Computed values

Q: What does RPBE//rev-vdW-DF2 give for the reaction MoH2Cp2* → MoH2(cyclo[CCHCHCHCH])(Cp)* + H* on Mo(110) precovered with 1.1 (Cp) per nm² (1.75 nm² cell) (remark: it may split as it lands)?
A: The activation barrier from the adsorbed reactant is 0.94 eV.

Task: estimate the optB88-vdW//rev-vdW-DF2 result for the reaction CH3CNHCH* → CH3CNHC* + H* on Rh(111) (remark: the same calculation in rev-vdW-DF2 missed its lab check).
Answer: activation barrier from the adsorbed reactant 0.82 eV

Q: What does RPBE//rev-vdW-DF2 give for RuO$_3$(a) → RuO$_2$(a) + O(a) on the Ru(10-15) facet (remark: the barrier may be too low, as DFT didn't follow the whole path)?
A: The activation barrier from the adsorbed reactant is 0.15 eV and the energy of the transition state relative to the gas-phase reactant is -4.67 eV.

Task: estimate the optB88-vdW//rev-vdW-DF2 result for the reaction cyclo[CH(SiH)CHCHCHCH]* → cyclo[CH(Si)CHCHCHCH]* + H* on Si-terminated C49-TiSi2(021) (axes a < c < b) (remark: the same calculation in rev-vdW-DF2 missed its lab check).
Answer: activation barrier from the adsorbed reactant 0.67 eV

Q: What does optB88-vdW//rev-vdW-DF2 give for the reaction Ni(iPr-amd)2* → Ni(CH3CH(CH2)NC(CH3)NCH(CH3)CH3)(iPr-amd)* + H* on Al/Ni-terminated NiAl(110) precovered with 7.3 CH3 per nm² (1.64 nm² cell, iPr-amd: N,N'-diisopropylacetamidinate) (remark: the same calculation in rev-vdW-DF2 missed its lab check on clean surfaces' barriers)?
A: The activation barrier from the adsorbed reactant is 1.90 eV and the energy of the transition state relative to the gas-phase reactant is 0.46 eV.

Task: estimate the optB88-vdW//rev-vdW-DF2 result for COH(a) → CO(a) + H(a) on the Al-terminated (001) face of θ-CuAl$_2$ (remark: the same calculation in rev-vdW-DF2 missed its lab check).
Answer: activation barrier from the adsorbed reactant 0.96 eV

Task: estimate the rev-vdW-DF2 result for the elementary step RuCl2(CO)* + * → RuCl2* + CO* on Al-terminated RuAl(100) (remark: this method missed its lab check; the saddle has no imaginary mode on a rigid slab).
Answer: activation barrier from the adsorbed reactant 2.07 eV

Task: estimate the rev-vdW-DF2 result for the decomposition of surface-bound CH to surface-bound carbon and hydrogen atoms on nickel/silicon-terminated NiSi(111) (remark: this method missed its lab check).
Answer: activation barrier from the adsorbed reactant 1.76 eV

Task: estimate the r2SCAN+rVV10//rev-vdW-DF2 result for AlHI$_2$_ad → AlI$_2$_ad + H_ad on Al-terminated γ-TiAl (110) (remark: the same calculation in rev-vdW-DF2 missed its lab check; the slab's lower magnetic state isn't used).
Answer: activation barrier from the adsorbed reactant 0.18 eV and energy of the transition state relative to the gas-phase reactant -2.31 eV

Task: estimate the RPBE//rev-vdW-DF2 result for the reaction Ti(CH3CH(CH3)O)3(NH)* → Ti(CH3CH(CH3)O)2(NH)* + CH3CH(CH3)O* on N/Ti-terminated TiN(100).
Answer: activation barrier from the adsorbed reactant 1.28 eV

Q: What does RPBE//rev-vdW-DF2 give for CHCCHCHC* → CHCCH* + CHC* on Cu(111)?
A: The activation barrier from the adsorbed reactant is 1.86 eV.

Task: estimate the r2SCAN+rVV10//rev-vdW-DF2 result for the dissociation of adsorbed NO into adsorbed N and O on Si-terminated tetragonal MoSi$_2$(112) (remark: the same calculation in rev-vdW-DF2 missed its lab check; the surface itself rearranges).
Answer: activation barrier from the adsorbed reactant 0.19 eV